Formula; Symmetry; System; Theory; Remark; Result
monoclinic magnesium indium vanadium oxide Mg2InVO6; Cc; +1% equibiaxial strain in (001); PBE; -; "total energy per atom referenced to zero strain 0.997 meV per atom; avg. in-plane stress (+ = tension) 1.451 GPa"
orthorhombic titanium vanadium silicide TiVSi2; Pmmm; +3.6% [100]/[010] shear strain; PET-OMat-S (machine-learned potential); -; "total energy per atom referenced to zero strain 9.322 meV per atom; stress in shear 6.073 GPa"
AgAlO2; Pna21; -2.4% biaxial strain in the (010) plane; MACE-MPA-0 (machine-learned potential); -; "total energy per atom referenced to zero strain 5.639 meV per atom; avg. in-plane stress (+ = tension) -2.830 GPa"
rock-salt PbTe; Fm-3m; +1.2% uniaxial strain along [001]; PBEsol; -; "total energy per atom referenced to zero strain 1.698 meV per atom; uniaxial stress (+ tensile, − compressive) 1.409 GPa"
Sn2ZrTiO6; Amm2; -1.5% biaxial strain in the (001) plane; SevenNet-0 (machine-learned potential); -; "total energy per atom referenced to zero strain 4.004 meV per atom; avg. in-plane stress (+ = tension) -2.990 GPa"
monoclinic platinum palladium germanide PtPd3Ge4; Pm; -2% equibiaxial strain in (001); MACE-MPA-0 (machine-learned potential); -; "total energy per atom referenced to zero strain 6.660 meV per atom; avg. in-plane stress (+ = tension) -3.272 GPa"
PbSn4Se5; I4/mmm; +2.25% uniaxial strain along [100]; PBEsol; -; "total energy per atom referenced to zero strain 2.115 meV per atom; uniaxial stress (+ tensile, − compressive) 1.090 GPa"
berthierite (FeSb2S4); Pnma; uniaxial [100] strain of -2.4%; PBEsol; doubtful; "total energy per atom referenced to zero strain 2.515 meV per atom; uniaxial stress (+ tensile, − compressive) -1.821 GPa"
trigonal Cd2SSe; P3m1; +1.5% equibiaxial strain in (11-20); Stillinger-Weber (force field); -; "total energy per atom referenced to zero strain 4.356 meV per atom; avg. in-plane stress (+ = tension) 1.749 GPa"
monoclinic aluminum indium gallium arsenide AlInGa4As6; Cm; +3.6% equibiaxial strain in (001); PBEsol; -; "total energy per atom referenced to zero strain 26.26 meV per atom; avg. in-plane stress (+ = tension) 4.644 GPa"
6H-silicon carbide; P6_3mc; under uniaxial strain of +3% in the [0001] direction, other dimensions fixed; non-SCC DFTB (tight binding); -; "total energy per atom referenced to zero strain 10.24 meV per atom; uniaxial stress (+ tensile, − compressive) 6.060 GPa"
Sn2Ge2S4TeSe3; -; free-standing 2D crystal, biaxial strain ε_∥ = +0.8%; LDA; -; "total energy per atom referenced to zero strain 1.377 meV per atom; mean in-plane 2D stress (positive = tensile) 0.753 N/m"